First-principles data

[r2SCAN meta-GGA] non-crystalline In-Zn oxide of metal composition In:Zn = 2:1, O atom (bonded to 4 In; 2.98 Å from the defect) at an O vacancy (charge 0; the missing O was bonded to 4 In; nearest metals In at 1.7 Å, In at 2.4 Å, In at 2.5 Å, In at 2.8 Å and Zn at 3.7 Å) (remark: not checked against measurements; a learned potential made the glass; includes a lasting rearrangement of the glass; with the core hole its sign may differ): O 1s XPS binding energy shift (initial-state approximation) referenced to the mean of all O sites in the defect-free film = 0.44 eV, initial-state chemical shift of the O 1s XPS binding energy from the same atom's defect-free value = 0.33 eV
[r2SCAN meta-GGA] non-crystalline In-Ga oxide of metal composition In:Ga = 1:5, O atom (bonded to 1 In and 2 Ga; 3.00 Å from the defect) at an O vacancy (charge 0; the missing O was bonded to 1 In and 2 Ga; nearest metals Ga at 1.3 Å, Ga at 1.8 Å, In at 2.4 Å, Ga at 3.3 Å and Ga at 3.6 Å) (remark: not checked against measurements; a learned potential made the glass; with the core hole its sign may differ): O 1s XPS binding energy shift (initial-state approximation) referenced to the mean of all O sites in the defect-free film = -0.16 eV, initial-state chemical shift of the O 1s XPS binding energy from the same atom's defect-free value = 0.17 eV
[r2SCAN meta-GGA] a-InGaZnO4 model prepared by cooling at 3 K/ps, O atom (bonded to 2 In and 1 Zn; 3.33 Å from the defect) at an O vacancy (charge +2; the missing O was bonded to 2 In, 1 Ga and 1 Zn; nearest metals Zn at 2.3 Å, Ga at 2.3 Å, In at 2.4 Å, In at 2.4 Å and Zn at 3.7 Å) (remark: not checked against measurements; a learned potential made the glass; without the cell's charged background, about 0.2 eV higher per unit of positive charge; with the core hole its sign may differ): O 1s XPS binding energy shift (initial-state approximation) referenced to the mean of all O sites in the defect-free film = -0.38 eV, initial-state chemical shift of the O 1s XPS binding energy from the same atom's defect-free value = 0.17 eV
[r2SCAN meta-GGA] non-crystalline Ga-Zn oxide of metal composition Ga:Zn = 1:1, O atom (bonded to 3 Ga; to 2 Ga and 1 Zn without the defect; 1.54 Å from the defect) at an O vacancy (charge +2; the missing O was bonded to 2 Ga and 1 Zn; nearest metals Ga at 1.7 Å, Ga at 2.0 Å, Zn at 2.3 Å, Ga at 2.6 Å and Ga at 2.7 Å) (remark: not checked against measurements; a learned potential made the glass; without the cell's charged background, about 0.2 eV higher per unit of positive charge; with the core hole its sign may differ): O 1s XPS binding energy shift (initial-state approximation) referenced to the mean of all O sites in the defect-free film = 0.63 eV, initial-state chemical shift of the O 1s XPS binding energy from the same atom's defect-free value = 0.70 eV
[r2SCAN meta-GGA] amorphous Ga2O3 (a-Ga2O3), O atom (bonded to 3 Ga; 2.68 Å from the defect) at an O vacancy holding two H (charge +2; as one H on metal and a hydroxyl; the missing O was bonded to 3 Ga; nearest metals Ga at 1.9 Å, Ga at 2.3 Å, Ga at 2.5 Å, Ga at 2.7 Å and Ga at 2.9 Å) (remark: not checked against measurements; a learned potential made the glass; without the cell's charged background, about 0.2 eV higher per unit of positive charge; with the core hole its sign may differ): O 1s XPS binding energy shift (initial-state approximation) referenced to the mean of all O sites in the defect-free film = 0.69 eV, initial-state chemical shift of the O 1s XPS binding energy from the same atom's defect-free value = 0.24 eV
[r2SCAN meta-GGA] amorphous multicomponent oxide with In, Ga and Zn cations in a mole ratio of 5:1:6, O atom (bonded to 2 In and 2 Zn; 3.15 Å from the defect) at an O vacancy (charge +2; the missing O was bonded to 4 Zn; nearest metals Zn at 2.0 Å, Zn at 2.1 Å, Zn at 2.1 Å, Zn at 2.3 Å and Ga at 3.3 Å) (remark: not checked against measurements; a learned potential made the glass; without the cell's charged background, about 0.2 eV higher per unit of positive charge; with the core hole its sign may differ): O 1s XPS binding energy shift (initial-state approximation) referenced to the mean of all O sites in the defect-free film = 0.24 eV, initial-state chemical shift of the O 1s XPS binding energy from the same atom's defect-free value = 0.10 eV
[r2SCAN meta-GGA] amorphous In-Ga oxide (In:Ga = 1:2), O atom (bonded to 1 In and 2 Ga; 3.01 Å from the defect) at an O vacancy (charge +2; the missing O was bonded to 3 Ga; nearest metals Ga at 2.1 Å, Ga at 2.4 Å, Ga at 2.5 Å, In at 3.2 Å and Ga at 3.3 Å) (remark: not checked against measurements; a learned potential made the glass; without the cell's charged background, about 0.2 eV higher per unit of positive charge; with the core hole its sign may differ): O 1s XPS binding energy shift (initial-state approximation) referenced to the mean of all O sites in the defect-free film = -0.30 eV, initial-state chemical shift of the O 1s XPS binding energy from the same atom's defect-free value = 0.09 eV
[r2SCAN meta-GGA] amorphous multicomponent oxide with In, Ga and Zn cations in a mole ratio of 5:1:3, O atom (bonded to 2 In and 2 Zn; 3.58 Å from the defect) at interstitial H (charge -1; as a hydroxyl; nearest metals In at 2.5 Å, In at 2.5 Å, Zn at 2.5 Å, In at 2.6 Å and In at 2.7 Å) (remark: not checked against measurements; a learned potential made the glass; it may ionize in a larger cell; metals trap two of the electrons, and in HSE06 such forms are almost never as stable as charge +1; includes a lasting rearrangement of the glass; without the cell's charged background, about 0.2 eV higher per unit of positive charge; with the core hole its sign may differ): O 1s XPS binding energy shift (initial-state approximation) referenced to the mean of all O sites in the defect-free film = -0.26 eV, initial-state chemical shift of the O 1s XPS binding energy from the same atom's defect-free value = -0.21 eV
[r2SCAN meta-GGA] amorphous multicomponent oxide with In, Ga and Zn cations in a mole ratio of 1:1:2, O atom (bonded to 2 Ga and 1 Zn; 2.86 Å from the defect) at interstitial H (charge -1; as H on metal; nearest metals Ga at 1.7 Å, Zn at 1.8 Å, Zn at 2.3 Å, Ga at 2.4 Å and Ga at 3.5 Å) (remark: not checked against measurements; a learned potential made the glass; usually not the lowest form at this charge; without the cell's charged background, about 0.2 eV higher per unit of positive charge; with the core hole its sign may differ): O 1s XPS binding energy shift (initial-state approximation) referenced to the mean of all O sites in the defect-free film = 0.03 eV, initial-state chemical shift of the O 1s XPS binding energy from the same atom's defect-free value = -0.03 eV
[r2SCAN meta-GGA] amorphous In-Ga-Zn oxide (In:Ga:Zn = 2:1:2), O vacancy (charge +2) (remark: not checked against measurements; a learned potential made the glass; without the cell's charged background, about 0.2 eV higher per unit of positive charge; with the core hole its sign may differ; some sites include a lasting rearrangement of the glass): average over 31 defect sites of the mean initial-state O 1s core-level binding-energy shift of O atoms within 4 Å of the defect, relative to the same atoms without the defect = 0.18 eV, initial-state O 1s binding energy shift (averaged over O atoms within 4 Å of the defect, relative to the same atoms in the defect-free structure, minimum of 31 sites) = -0.28 eV, initial-state O 1s core-level shift (CLS) in binding energy, averaged over O within a 4 Å radius of the defect versus the same atoms in the pristine host, highest among 31 defect sites = 0.48 eV
[r2SCAN meta-GGA] amorphous In-Ga-Zn oxide (In:Ga:Zn = 2:1:3), O atom (bonded to 3 In and 1 Zn; 3.78 Å from the defect) at interstitial H (charge -1; as a hydroxyl; nearest metals Zn at 2.3 Å, Zn at 2.3 Å, Zn at 2.5 Å, Zn at 2.6 Å and Zn at 2.8 Å) (remark: not checked against measurements; a learned potential made the glass; metals trap two of the electrons, and in HSE06 such forms are almost never as stable as charge +1; includes a lasting rearrangement of the glass; without the cell's charged background, about 0.2 eV higher per unit of positive charge; with the core hole its sign may differ): O 1s XPS binding energy shift (initial-state approximation) referenced to the mean of all O sites in the defect-free film = -0.32 eV, initial-state chemical shift of the O 1s XPS binding energy from the same atom's defect-free value = -0.16 eV
[r2SCAN meta-GGA] amorphous In-Zn oxide (In:Zn = 1:1), O atom (neighbours In at 2.03 Å (which has 5 O), In at 2.07 Å (6 O), In at 2.14 Å (6 O); 3.11 Å from the defect) at an O vacancy with one H 4.2 Å away (charge +1; as H on metal; the missing O was bonded to 3 In and 1 Zn; the metals nearest to the vacant site are In at 2.0 Å, In at 2.3 Å, In at 2.5 Å, Zn at 2.6 Å and Zn at 2.6 Å) (remark: not checked against measurements; a learned potential made the glass; without the cell's charged background, about 0.2 eV higher per unit of positive charge; with the core hole its sign may differ): O 1s XPS binding energy shift (initial-state approximation) referenced to the mean of all O sites in the defect-free film = -0.34 eV, initial-state chemical shift of the O 1s XPS binding energy from the same atom's defect-free value = -0.46 eV